Computed values

GaBP₂ (space group R3m)
functional: r2SCAN
hole effective mass mh* harmonically averaged over directions: 0.259 m_e

Na₂HCl (space group R3̄m)
functional: LDA
hole effective mass mh* harmonically averaged over directions: 1.966 m_e
arithmetic mean of the Voigt and Reuss shear moduli: 15.32 GPa
modulus of elasticity (Hill average): 38.69 GPa
C11: 45.09 GPa
C12: 19.84 GPa

Ga3AlP4 (space group Amm2), at 3 GPa
functional: PBE+D3
hole effective mass mh* harmonically averaged over directions: 0.243 m_e

Zn₂HfSnO₆ (space group R3), +4.5% shear strain between [0001] and [11-20]
functional: AM05
hole effective mass mh* harmonically averaged over directions: 1.991 m_e

WMoO₄ (space group P6̄m2)
functional: PBE+D3(BJ)
hole effective mass mh* harmonically averaged over directions: 0.494 m_e
arithmetic mean of the Voigt and Reuss shear moduli: 58.28 GPa
modulus of elasticity (Hill average): 147.8 GPa
C11: 502.2 GPa
C12: 172.9 GPa

LaLuO₃ (space group P3m1)
functional: SCAN
remark: doubtful
hole effective mass mh* harmonically averaged over directions: 2.198 m_e

GaBNP (space group P6̄m2), -0.5% biaxial strain in the (0001) plane
functional: r2SCAN+rVV10
hole effective mass mh* harmonically averaged over directions: 0.254 m_e

ScAlGa₂N₄ (space group Pm), +5.4% shear strain between [001] and [100]
functional: PBEsol
remark: doubtful
hole effective mass mh* harmonically averaged over directions: 2.224 m_e

Ga₃AlAs₄ (space group P3m1), at 3 GPa
functional: LDA
hole effective mass mh* harmonically averaged over directions: 0.157 m_e

InAlO₃ (space group R3), +1.5% biaxial strain in the (0001) plane
functional: GLLB-SC
remark: doubtful
hole effective mass mh* harmonically averaged over directions: 3.108 m_e

NiH₂O₂, 2D slab
functional: PBEsol
hole effective mass mh* harmonically averaged over directions: 1.086 m_e
largest on-site spin moment: 1.575 Bohr magnetons

Sc2Ge2Te5 (space group P-3m1), +3% biaxial strain in the (0001) plane, other dimensions held
functional: rev-vdW-DF2
hole effective mass mh* harmonically averaged over directions: 0.841 m_e
strain-induced change in total energy: 14.05 meV per atom
average in-plane stress (tensile positive): 2.512 GPa

PbGeSSe (space group Pmc2₁)
functional: LAK
remark: doubtful: it relaxed to a cell whose proportions differ from the given one's by over 8%
hole effective mass mh* harmonically averaged over directions: 1.403 m_e

Tl₃VSe₄ (space group I4̄3m)
functional: revPBE
hole effective mass mh* harmonically averaged over directions: 1.135 m_e

GeSi₅N₈ (space group Pm), +1.5% biaxial strain in the (001) plane
functional: PBE
hole effective mass mh* harmonically averaged over directions: 1.080 m_e
average in-plane stress (tensile positive): 6.204 GPa

GaAlSbAs (space group R3m)
functional: r2SCAN
hole effective mass mh* harmonically averaged over directions: 0.147 m_e